First-principles data

According to r2SCAN meta-GGA, Cu₄AlInS₆ (No. 8) has a volume per atom of 19.0 Å³/atom.
At the MACE-MPA-0 (machine-learned potential) level, Sr₃PbO₄ (No. 221) shows a B0 of 86 GPa.
According to r2SCAN meta-GGA, NaIn2I3 (Immm) has a directional harmonic mean hole mass ⟨1/mh*⟩⁻¹ of 0.463 m0.
According to r2SCAN meta-GGA, LaRuN2 (P3121) has a mass density of 7.363 g/cc, a mean distance to the closest neighbouring atom of 2.060 Å, a lattice parameter a of 5.335 Å, a c-axis length of 7.356 Å and a ⟨d⟩ from the Ru site to its 4 NNs of 1.961 Å.
According to HSE06 hybrid DFT, Mg₂AgGaSeS₃ (No. 8) has a calculated Eg^dir of 3.103 eV.
At the r²SCAN+D3(BJ) level, InGa₂TeSe₂ (No. 156) (pressurized to 0.5 GPa) shows a volume per atom of 27.6 Å³/atom.
According to r2SCAN meta-GGA, BaSe2Te (P-421m) has a volume per atom of 30.4 Å³/atom.
At the PET-MAD-S 1.6 (machine-learned potential) level, InAl₃BSb₅ (No. 160) shows a volume per atom of 28.2 Å³/atom.
According to r²SCAN-L, C15 ZrCo₂ (ε_biax = +1.5% in the (001) plane, all other strains zero) has a density of states within about 0.2 eV of the Fermi energy of 1.342 states/eV per atom, an elastic strain energy of 7.036 meV/atom and an average in-plane normal stress (+ tensile, − compressive) of 6.106 GPa.
At the GGA-PBEsol level, ZnAlSbSe (No. 160) shows a C44 of 24.70 GPa, a Voigt-Reuss-Hill Poisson ratio ν_VRH of 0.287, a longitudinal acoustic velocity (polycrystalline average) of 4.407 km s⁻¹, a transverse elastic wave velocity in the polycrystal of 2.410 km s⁻¹ and a θD from elastic constants of 270.2 K.
At the GFN1-xTB (tight binding) level, GeSi₅ (No. 21) (+3% equibiaxial strain in (001)) (remark: doubtful: the gap is so narrow that the bands may be inverted) shows a directional harmonic mean hole mass ⟨1/mh*⟩⁻¹ of 0.449 m0.
According to r²SCAN+D3(BJ), Se (selenium) (No. 166) (pressurized to 4 GPa) has a relative volume change of -10.59 %.
At the HSE06 hybrid DFT level, 5H-BaVO₃ (remark: doubtful: it includes the strain energy of another functional's geometry) shows a ΔEf of -2.72 eV atom⁻¹.
At the rSCAN level, CoWAs₂ (No. 194) shows a density of states within about 0.2 eV of the Fermi energy of 0.501 states/eV per atom.
According to HSE12s, CaVCrB6 (Imm2) (-0.8% biaxial strain in the (001) plane) has a calculated band gap of 0.00 eV.
According to SCAN0, Y₅AgSe₈ (No. 82) has a calculated Eg^dir of 3.575 eV.
At the HSE06 hybrid DFT level, MgMoN2 (R-3m) shows a calculated band gap of 0.00 eV.
At the N12 level, Zn₄S₃Se (No. 115) shows a ΔEf of -0.73 eV atom⁻¹.
According to r2SCAN meta-GGA, Sr2BiI (P4/mmm) (on the lattice of Ca2BiI) has a density of states within about 0.2 eV of the Fermi energy of 0.095 states/eV per atom, a VRH shear modulus G of 22.14 GPa, a Young's modulus (Voigt–Reuss–Hill average) of 57.78 GPa, a C11 of 69.75 GPa, a C12 of 52.63 GPa and a C13 of 11.24 GPa.
According to r2SCAN meta-GGA, LaRhAl₄Si₂ (No. 123) has a ΔEf of -0.69 eV atom⁻¹.
Experimentally, unstrained AgInSe2 (chalcopyrite, I-42d) has a band gap of 1.2 eV (298 K). At the GW (G₀W₀@HSE06) level, chalcopyrite silver indium selenide (No. 122) (+2.4% uniaxial strain parallel to [001]) shows a calculated band gap of 0.99 eV.
According to GGA-PBEsol, Hf₆VCrMn₈ (No. 139) (remark: doubtful) has a B0 of 171 GPa.
At the r2SCAN meta-GGA level, TiSn₃S₄Te₄ (No. 5) (+0.75% equibiaxial strain in (100)) shows a distance from sulfur to the furthest atom in its first coordination sphere of 2.671 Å and a strain component in the direction normal to (100) of -0.873 %.
According to GGA-PBEsol, Cd₂Zn₃Se₅ (No. 119) (+2.4% equibiaxial strain in (001)) has a me* of 0.07 m0.